rhombohedral LiHCl2 [R-3m] by BSE on r2SCAN → linear dichroism at the Li 1s absorption edge 5.42 Mb, E_CBM − E_peak for the first Li K-edge XANES peak (BSE) 1.6 eV